First-principles data

| Crystal | Space group | Case | Functional | Remark | Result |
|---|---|---|---|---|---|
| orthorhombic Mg5La6Ag | Cmmm, orthorhombic | neutral antisite Ag on the La sublattice (14-fold site), 36-atom cell, chemical potentials of the pure elements | MACE-MPA-0 (machine-learned potential) | - | defect formation energy 0.6 eV |
| Ti2Au | I4/mmm | neutral Ti vacancy, 27-atom cell, Ti-rich | r²SCAN+SOC | doubtful: it includes the strain energy of another functional's geometry | defect formation energy 3.0 eV |
| Ag3Cu | - | (110) film, about 8 Å thick ({100} on the underlying cubic axes) | HSE12s | doubtful | work function 3.9 eV |
| NiAs-type AlAs | P63/mmc, hexagonal | substitutional S on the As site, 5.56% S-doped | N12 | doubtful | density of states within about 0.4 eV of the Fermi level 0.146 states/eV per atom |
| tetragonal Sc2InS4 | I41/amd, tetragonal | - | r2SCAN | - | lattice constant a 7.640 Å; lattice constant c 10.80 Å |
| (100)-oriented monoclinic Hf2PtGa2 surface | C2/m, monoclinic | 9.0 Å slab | HSE06 | - | theoretical band gap 0.0 eV |
| (100)-oriented orthorhombic LaRhSn2 surface | Cmcm, orthorhombic | 6.8 Å slab | HSE12s | - | work function 3.7 eV |
| (100)-oriented tetragonal V5GaAl2 surface | I4/mmm, tetragonal | 3.7 Å slab | HSE06 | - | density of states within about 0.2 eV of the Fermi level 0.875 states/eV per atom |
| monoclinic HfZrPt16 | C2/m, monoclinic | - | GFN1-xTB (tight binding) | - | energy of mixing from HfPt8 and ZrPt8 in the I4/mmm structure 0.906 meV/atom |
| hexagonal TiPtIn | P-62m, hexagonal | - | PBEsol | - | density of states within about 0.4 eV of the Fermi level 0.662 states/eV per atom; spin polarisation near the Fermi level 7.93 %; highest zone-centre vibration of the computed cell 236.3 cm⁻¹; largest spin moment on one atom 0.270 μB |
| FeCo5Pd2 | P3m1 | (11-20) surface, 6.4 Å film | HSE06 | doubtful: the cells may be in different spin or electronic states, so their differences needn't come from the stated change | net moment 1.7 μB per atom |
| orthorhombic MgHgTe2 | Pmn21, orthorhombic | - | r2SCAN | - | bulk modulus 39 GPa |
| (110)-oriented tetragonal SrPbSe2 surface | P4/mmm, tetragonal | 12.3 Å slab | HISS+SOC | - | theoretical band gap 1.2 eV |
| hexagonal MgCr6P4 | P-6m2, hexagonal | neutral P-site vacancy (9-fold site), 33-atom cell, chemical potentials of the pure elements | MACE-MPA-0 (machine-learned potential) | - | defect formation energy 2.9 eV |
| tetragonal La2Pt4ZnGa3 | P-4m2, tetragonal | neutral antisite Pt on the Ga sublattice (5-fold site), 30-site supercell | r2SCAN | - | mean outward shift of the defect site's first shell of neighbours 0.069 Å; largest shift of a host atom 0.530 Å |
| (001)-oriented orthorhombic PdAg2 surface | Pnma, orthorhombic | 18.1 Å slab | HSE06 | - | density of states within about 0.2 eV of the Fermi level 0.237 states/eV per atom |